Calculated properties

Compound	Case	Method	Remark	IR intensity per cell with the field normal to the surface [km/mol]
amorphous InGaZnO4 with 6.9 OH per nm²	band of the symmetric Si-Cl stretch of Cl bonded to Si (the 2nd highest in wavenumber of 3 such; one mode per cell) at the reacting site before the step O-H* + O-Si(SiCl3)Cl2* → (O)2Si(SiCl3)Cl* + HCl (earlier: Si2Cl6 binds at O-H and loses Cl as HCl; SiCl3 = trichlorosilyl), 1.2 nm² cell	PBEsol	not checked against measurements; one small patch, and a learned potential made the glass	17
(NH2 + H)/AlN(10-10) at full coverage (one NH2 atop each surface Al, one H atop each surface N)	band of the Al-N stretch of NH2 bonded to Al and Hf (2 modes per cell) at the reacting site after the step N-H* + N-Hf(NH2)3* → (N)2Hf(NH2)2* + NH3 (earlier: HfCl4 binds at N-H and loses Cl as HCl, then NH3 replaces the grafted group's Cl with NH2, releasing HCl (three times)), lateral cell size 0.9 nm²	r²SCAN+rVV10	not checked against measurements; the product may have lower forms	5.5